Simulation summary

elementary step N₂H₄* ⟶ NH₂NH* + H* on a Ru(101̄5) surface precovered with 2,4-dimethylpentadienyl (C7H11) at 1.2 nm⁻², 1.69 nm² cell, dmpd: 2,4-dimethylpentadienyl by rev-vdW-DF2 (remark: this method missed its lab check on clean surfaces' barriers) -> energy barrier for the surface reaction from the adsorbed initial state 0.56 eV, reverse activation barrier from the separately adsorbed products 1.22 eV
gas-phase protolysis Ti(CH3)2Cp2 + CH3OH → Ti(CH3O)(CH3)2Cp + CpH by ωB97X-D3(BJ) -> S(products) − S(reactants) at 298 K and 1 bar 44.2 J/(mol K), ZPE contribution to the enthalpy of reaction -11.4 kJ mol⁻¹
Mn solute at the bcc Mo Σ17(530)[001] STGB, solute concentration per unit boundary area: 1.15 nm⁻² by DFT-PBEsol (remark: the same calculation in r2SCAN missed its lab check) -> energy change on moving the solute from its most stable bulk Mo site to the most stable segregation site (negative if bound) -0.66 eV
amorphous SiO₂ with 4.1 OH/nm², reaction O-H* + O-SbCl2* → (O)2SbCl* + HCl (later ligand exchange; following O-H* + SbCl3 → O-SbCl2* + HCl; the grafted Sb is bonded to one O of the surface), surface supercell of 1.45 nm² by ωB97M-V//r2SCAN+rVV10 with a CCSD(T) cluster correction (remark: not checked against measurements; one patch of a glass that a learned potential made) -> reaction energy to the separated products 0.71 eV, reaction energy, final state = products on the surface before desorption 0.30 eV, energy cost of desorbing the gaseous product from the surface 0.40 eV
single Ta adatom at an A step (with a square microfacet) of Rh(111) by r2SCAN+rVV10 (remark: the adatom is metastable, as it's lower once it enters or rearranges the surface; the slab's magnetism may be an artefact) -> adatom energy at the step bottom relative to the terrace -1.271 eV
the reactant complex of the gas-phase protolysis MoHCp2F + HF → MoCp2F2 + H2, singlet by ωB97M-V//ωB97X-D3(BJ) (remark: not checked against measurements) -> relative enthalpy ΔH at 298 K (isolated reactants taken as zero) -68.0 kJ mol⁻¹
unsupported (001) slab of rutile GeO₂ (space group P42/mnm) containing 10 cation layers, 2×2 in-plane cell, uptake of 4 H₂O per face per 78 Å² by one-shot HSE06 on r2SCAN+rVV10 orbitals and geometries (remark: this method missed its lab check; sensitive to the arrangement of H; the k-mesh can miss a band edge) -> IP (bulk VBM, average of both sides) 7.27 eV
unmodified TiC (100) surface, ordered monolayer of the thiol C10H5F17S (R-SH → RS* + ½ H2, R = 1H,1H,2H,2H-perfluorodecyl) by r2SCAN+rVV10 on rev-vdW-DF2 geometries (remark: this kind of calculation missed its lab check) -> packing density with the lowest energy per molecule among 2.68, 3.06 and 3.57 2.68 molecules/nm²
amorphous In-Ga-Zn-O (In:Ga:Zn = 1:3:6), O atom (bonded to 1 Ga and 2 Zn; 2.63 Å from the defect) at interstitial H (charge +1; as a hydroxyl; nearest metals Ga at 2.2 Å, Zn at 2.3 Å, Zn at 2.3 Å, Zn at 2.7 Å and Zn at 2.8 Å) by HSE06 on r2SCAN geometries (remark: such values missed their lab check; a learned potential made the glass; includes a lasting rearrangement of the glass) -> C_Q(¹⁷O) 3.70 MHz
Si dangling bond (backed by three Si) with added H near the interface of HfO2/SiO2 on Si(001), 0.6 Å deep in Si, interface 1, top SiO₂/Si(001) interface by DFT-r2SCAN (remark: one site in one model; shallow levels aren't counted; a lower structure may be missing) -> Fermi-level-independent charge state within the band gap of Si 0.00 e
MgO in the rock-salt structure with Ba occupying 4 of the 16 Mg sites in the cell, single stress-free SQS, space group P1, pseudocubic axes a ≤ b ≤ c, single-domain response at 0 K and constant strain by DFT (LDA) (remark: not checked against measurements; the rock-salt cell is probably only metastable; the rock-salt cell is partly reconstructed; r2SCAN+rVV10 misses the rise in permittivity seen in real (Be,Mg)O films) -> differential permittivity along c averaged over fields from −1 to +1 MV/cm 14.7, field-induced polarisation along c at 1 MV/cm, stiffer sense 1.18 μC/cm², energy storage density at 1 MV/cm in the stiffer direction along the c axis 0.58 J/cm³, electric polarisation induced by a 1 MV/cm field in the more polarisable sense of the c axis 1.25 μC/cm², energy stored per unit volume at 1 MV/cm with the field along c in the more easily polarised sense 0.63 J/cm³
bare m-ZrO₂(001) + 11.2 HF(ads)/nm² in a rearranged geometry, cell area 1.07 nm² by r2SCAN+rVV10 (remark: a rebuilt layer, which a real surface needn't reach) -> shift of the vacuum level from the unmodified surface, relative to the potential deep in the slab -0.85 eV
sigma-5 (210)[001] symmetric tilt grain boundary in fcc Al with H impurity, Γ = 1/0.89 atoms/nm² by RPBE (remark: the same calculation in r2SCAN missed its lab check) -> E_seg at the most stable segregation site, relative to an interstitial site in bulk Al (negative if bound) -0.29 eV
W substituting for Sc at the coincidence interface of Al3Sc(111) with two sheets of graphene, substituting on the most open Sc site, one solute atom per 0.87 nm², matched at 3:16 surface cells, rotated by 30°, graphene strained by 1.8% and 1.8% by r2SCAN+rVV10 (remark: not checked against measurements; an idealized interface, with no sites tried inside the graphene) -> ΔE_seg from a substitutional site in bulk Al₃Sc (negative = attractive) -1.06 eV
short-circuited Co(0001)/wurtzite Al₀.₇₅Y₀.₂₅N(0001)/Co(0001) capacitor, 8 cation planes thick, ordered alloy with zigzag chains of the rarer cation, hcp Co strained to fit the film, abrupt single-domain model, at the interface that the polarization points away from by r2SCAN+rVV10 (remark: not checked against measurements) -> N(film)–Co(electrode) contacts per unit interface area 21.5 per nm², minimum N(film)–Co(electrode) interatomic distance d_min 2.07 Å, average N(film)–Co(electrode) bond length 2.14 Å, Al(film)–Co(electrode) contacts per unit interface area 13.4 per nm², minimum Al(film)–Co(electrode) interatomic distance d_min 2.58 Å, average Al(film)–Co(electrode) bond length 2.67 Å
the reactant complex of the gas-phase ligand exchange SiH3N(CH3)2 + Ga(CH3)3 → SiH2(CH3)(N(CH3)2) + GaH(CH3)2, singlet by ωB97M-V//ωB97X-D3(BJ) (remark: not checked against measurements) -> relative enthalpy ΔH at 298 K (isolated reactants taken as zero) -69.9 kJ mol⁻¹
WSi₂ in I4/mmm, no. 139, C11b structure, uniaxial tension along [111], all other stress components relaxed by DFT-r2SCAN -> E_strain at tensile strain ε = 1% 2.2 meV/atom, E_strain at tensile strain ε = 2.5% 13.1 meV/atom, E_strain at tensile strain ε = 5% 49.4 meV/atom, E_strain at tensile strain ε = 7.5% 103.3 meV/atom, E_strain at tensile strain ε = 10% 170.0 meV/atom
Sn at the Σ5 (210)[001] symmetric tilt grain boundary in bcc W, one solute atom per 0.90 nm² by DFT-r2SCAN (remark: not checked against measurements) -> solute energy at the most stable free-surface site on either side of the fracture, relative to substitutional solution in bulk W (negative = segregates) -4.16 eV
cubic Sc2O3 in Ia-3, N on O's site next to interstitial H, in its lowest form at each charge by DFT-HSE06 (remark: the pair may not be bound; not checked against measurements) -> relaxation volume of the defect with charge +3, electron chemical potential at the VBM 10.0 Å³, relaxation volume in charge state +3 with the Fermi level at the conduction band minimum 13.9 Å³
isolated (0001)-oriented La₂O₃ film with 4 cation layers, taken from the hexagonal P-3m1 structure, indexed on a 3.9 × 3.9 × 6.1 Å cell, 2×2 supercell, 2 extra O per face bound as peroxide, per 53 Å² cell by PBEsol on r2SCAN+rVV10 geometries (remark: not checked against measurements) -> surface energy per unit area (mean of both faces, relative to the crystal and free O2 at 0 K) 0.74 J m-2, energy referenced to the hexagonal bulk (P-3m1) and free O₂ at 0 K 308.0 meV per cation, adsorption energy per O atom as peroxide, relative to the bare film and O₂ (negative if favorable) -0.092 eV, magnitude of the vacuum-level step across the film 0.00 eV
GaN, (Ca_{Ga}–Ge_{Ga}) defect complex, charge +1, spin 1/2, about C1 symmetry, nucleus: Ga with 4 N at 1.93 to 1.95 Å, 3.37 Å from the atom with the most spin by r2SCAN on HSE06 geometries -> nuclear quadrupole coupling constant (NQCC) of gallium-69 -3.50 MHz, spin-up minus spin-down electron count in the atom's Voronoi cell -0.002 electrons
Si(111), with one H on each top Si atom, then modified (H replaced by I: 2.6 per nm²), recoil ejection of SiI from the surface, kick along the outward normal to the group SiI as a whole, which has 3 Si-Si bonds to the surface and whose Si lies 2.48 Å below the highest atom, 1.15 nm² cell at 0 K by r2SCAN molecular dynamics (remark: not checked against measurements; it's so stretched that it may come apart) -> estimated kinetic energy of outward center-of-mass motion of escaped SiI for a recoil of 30.77 eV 19.76 eV
HfB2 in P6/mmm, Zn migration by the vacancy mechanism, on Hf's site, paired with a vacancy of Hf by DFT-r2SCAN (remark: this method missed its lab check; may not be converged with the cell's size; an upper bound) -> activation energy of diffusion at a fixed vacancy concentration 5.10 eV
vacuum-separated Hf₀.₅Zr₀.₅O₂ (001) slab containing 6 cation layers and constructed from the monoclinic structure (space group P21/c), 2×1 lateral cell, Hf and Zr alternating plane by plane, bare surfaces, 1 Mg on Hf sites and 1 O vacancy per 53 Å² cell, dopants in the second cation layer in from the face with the lower vacuum level before doping by r2SCAN on r2SCAN+rVV10 geometries (remark: not checked against measurements) -> ΔE_sol for host + rock-salt MgO → Mg-doped host + monoclinic HfO₂ 0.889 eV per Mg, doping-induced change in the vacuum-level step (face with the higher undoped vacuum level minus face with the lower) -0.49 eV